{"compound": "Si–H bond-breaking reaction of SiH(SiH3)(OH)–H, a cluster model for Si, with F⁻(aq)", "system": "explicit solvation by 3 further H2O, 1 mol dm⁻³ etchant, by an associative mechanism", "method": "DLPNO-CCSD(T)/CBS//B3LYP-D4 plus ωB97M-V/SMD solvation", "remark": "this method missed its lab check; no saddle was found, so a constrained structure stands in for it", "Gibbs energy of the first transition state relative to the separated reactants (Si-F forms, 25 °C) [kJ/mol]": 52.1}
{"compound": "Si(SiH3)2F-H + H3O⁺ (aq), acid hydrolysis of the Si-H bond (Si cluster)", "system": "explicit solvation by 3 further H2O, 1 mol dm⁻³ etchant, by an associative mechanism", "method": "r2SCAN-D4/SMD//B3LYP-D4", "remark": "this method missed its lab check; no saddle was found, so a constrained structure stands in for it; probably too high, as the hydronium must stay beside the bond", "Gibbs energy of the first transition state relative to the separated reactants (Si-O forms, 25 °C) [kJ/mol]": 75.8}
{"compound": "aqueous cleavage of the Si-O bond of SiH2(SiH3)-OH (a cluster model of silicon) by acid hydrolysis with H3O⁺", "system": "explicit solvation by 3 further H2O, 1 mol dm⁻³ etchant, by an associative mechanism", "method": "PBE0-D3(BJ)/SMD//B3LYP-D4", "remark": "this method missed its lab check; in ωB97M-V/SMD it lies below a neighboring minimum, so is no barrier from that side; probably too high, as the hydronium must stay beside the bond", "Gibbs energy of the first transition state relative to the separated reactants (Si-O forms and H transfer, 25 °C) [kJ/mol]": 37.9, "Gibbs energy of the second transition state relative to the separated reactants (Si-O breaks and H transfer, 25 °C) [kJ/mol]": 45.2}
{"compound": "HF-assisted water attack on Si(SiH3)3–Br (molecular model of halogen-etched silicon) with Si–Br bond rupture in aqueous solution", "system": "explicit solvation by 3 further H2O, 1 mol dm⁻³ etchant, by an associative mechanism", "method": "ωB97M-V/C-PCM//B3LYP-D4", "remark": "this method missed its lab check; no saddle was found, so a constrained structure stands in for it", "Gibbs energy of the first transition state relative to the separated reactants (Si-O forms, 25 °C) [kJ/mol]": 38.2}